crystal & case & method & remark & result \\
\hline
zircon-type hafnium silicate & interstitial potassium (K$_{\mathrm{i}}$) & HSE06 & - & distance from the K atom to its nearest neighbour, O (charge +1) 2.22 Å \\
the aqueous cleavage of the Si-O bond of Si(OH)2-O in the ring Si(OH)2O(SiH2O)2 (a cluster model of strained SiO2) by F⁻ & 3 further explicit waters, etchant at 1 mol/L, associative path & LC-ωPBE-D3(BJ)/SMD//B3LYP-D4 & this method missed its lab check; the change with temperature is unreliable & log10 of the Eyring rate per bond in s⁻¹ (80 °C, 1 mol/L of etchant) 3.0 \\
As in place of one Si atom in the top plane of the Ru/Si-terminated CsCl-type RuSi(110) surface & - & rev-vdW-DF2 & - & height of As above the clean surface's top atoms 0.60 Å; displacement of As from the lattice site 0.60 Å; distance from As to the nearest Ru 2.61 Å; distance from As to the nearest Si 2.99 Å; Bader charge of As -0.05 e; largest displacement of a host atom 0.07 Å \\
non-crystalline HfO$_{2}$ with 6.7 surface OH groups per square nanometer & tetrakis(dimethylamido)hafnium adsorbed on a full inhibitor layer of 1,2,4-triazole (bound by triazole + OH* → C2H2N3* + H2O; 4.2 per nm²), in-plane cell area 1.19 nm² & rev-vdW-DF2//r2SCAN+rVV10 & not checked against measurements; one patch of a glass that a learned potential made & molecular adsorption energy (negative if bound) -1.13 eV \\